Calculated properties

crystal & symmetry & system & lab value & functional & remark & result \\
\hline
In7PAs6 & #160 & +2% uniaxial strain along [11-20], other dimensions held & - & SevenNet-0+D3(BJ) (machine-learned potential) & - & strain energy per atom 2.640 meV per atom; uniaxial stress σ (positive in tension) 1.456 GPa \\
PbTi2O5 & #59 & - & - & GW (G0W0 from HSE06) & - & calculated E_g 4.84 eV \\
Mg3CuZn2 & #123 & - & - & HSE06 & doubtful: it includes the strain energy of another functional's geometry & E_f -0.06 eV per atom \\
Mg3SSeTe & #8 & - & - & B1WC & - & calculated E_g 2.80 eV \\
ordered SrAl1.5Ga0.5S2Se2 & #6 & - & - & r²SCAN & - & Ga–neighbour distance averaged over the 4 closest atoms 2.355 Å; Al–neighbour distance averaged over the 4 closest atoms 2.334 Å \\
AgAuCd2Ga2Te6 & #1 & - & - & HSE06 & - & calculated E_g 0.44 eV \\
BaSrCuZn & #160 & - & - & LDA & - & E_f -0.04 eV per atom \\
Hf3ZrO8 & P1 & - & - & BEEF-vdW & doubtful & m_h* (harmonic average over directions) 2.590 m_e \\
CaLaPd2As2 & P-3m1 & - & - & PBEsol & - & volume per atom 21.2 Å³ per atom \\
rhombohedral bismuth iron oxide & - & - & highest zone-centre phonon 598.84 cm⁻¹ (R3c, E mode, highest Raman-active mode) & PBEsol & without LO-TO splitting & highest phonon wavenumber at q = 0 (without LO–TO splitting) 563 cm^-1 \\
ordered Ca2NBr0.5I0.5 & #166 & - & - & r2SCANh & - & volume per atom 21.5 Å³ per atom \\
Mg4CuGa & #97 & -3% biaxial strain in the (100) plane & - & LDA & - & average DOS within approximately ±0.2 eV of the Fermi level 0.351 states/eV per atom; avg. in-plane stress (+ = tension) -2.441 GPa \\
ordered ZnS0.5Se0.5 & #115 & at 1.5 GPa & - & r²SCAN & - & volume per atom 20.7 Å³ per atom \\
cadmium germanium diphosphide chalcopyrite & - & -1.5% uniaxial strain along [001], other dimensions held & - & HSE06 & - & minimum optical phonon frequency ω_min at the Γ point (imaginary modes negative) 65.48 cm^-1 \\
Sr2CaInC & #123 & - & - & PBEsol & - & volume per atom 29.1 Å³ per atom \\
Sn2Pb3SeTe4 & R3m & - & - & r2SCAN+rVV10 & doubtful & m_h* (harmonic average over directions) 0.077 m_e \\
SnPtS3Se & Pm & - & - & r2SCAN+D3(BJ) & - & volume per atom 21.7 Å³ per atom \\
wurtzite indium monophosphide & - & -2.4% biaxial strain in the (11-20) plane, other dimensions held & - & r²SCAN & - & strain energy per atom 15.74 meV per atom; avg. in-plane stress (+ = tension) -4.269 GPa \\
Al3VO4Cl4 & #42 & - & - & r2SCAN+D3(BJ)-ATM & - & volume per atom 15.3 Å³ per atom \\
AuAg3 & #139 & -1% biaxial strain in the (001) plane & - & vdW-DF3-opt2 & - & average DOS within approximately ±0.2 eV of the Fermi level 0.263 states/eV per atom; mean Fermi velocity ⟨v_F⟩ 12.88 10⁵ m/s \\
Ir2InCd & P4/mmm & - & - & r²SCAN & - & average DOS within approximately ±0.2 eV of the Fermi level 0.267 states/eV per atom; mean Fermi velocity ⟨v_F⟩ 8.702 10⁵ m/s \\
Hf4CO3 & P4/mmm & - & - & MACE-MPA-0 (machine-learned potential) & - & E_f -2.10 eV per atom \\
PtN2O2 & #166 & at 1 GPa & - & SevenNet-l3i5+D3(BJ) (machine-learned potential) & - & volume per atom 14.9 Å³ per atom \\
SrCuZn2Ga & #44 & - & - & HSE06 & - & θ_D^el 250.2 K \\
PdAl2 & Fm-3m & - & - & LDA & - & volume per atom 16.6 Å³ per atom \\
MgWO4 & P21/c & - & MgWO4 (wolframite, P2/c): band gap 4.06 eV (direct, optical absorption) & GAM & - & calculated E_g (direct) 4.970 eV \\
Cs2AgRhH6 & #164 & - & - & PET-OMAD-S (machine-learned potential) & - & minimum optical phonon frequency ω_min at the Γ point (imaginary modes negative) 29.89 cm^-1 \\
TaNi5Al4 & #123 & - & - & PET-OMat-S (machine-learned potential) & without LO-TO splitting & highest phonon wavenumber at q = 0 (without LO–TO splitting) 332 cm^-1 \\
Ti2VC2 & #166 & - & - & HSE06 & - & average DOS within approximately ±0.2 eV of the Fermi level 0.499 states/eV per atom; C11 428.2 GPa; C12 93.50 GPa; C13 68.93 GPa; C33 370.0 GPa; C44 -225.2 GPa \\
BiAuTe2 & #166 & - & - & PBEsol & - & minimum optical phonon frequency ω_min at the Γ point (imaginary modes negative) 28.75 cm^-1 \\
BaMgAlSn2 & #119 & - & - & PBEsol & - & C33 57.02 GPa; C44 13.69 GPa; Poisson's ratio ν_H in the Hill approximation 0.338; v_L (polycrystal) 3.532 km/s; transverse acoustic velocity v_T in polycrystalline form 1.747 km/s; θ_D^el 193.4 K \\
RbHgInF6 & #149 & on the lattice of RbHgScF6 & - & SOGGA & - & calculated E_g 2.97 eV \\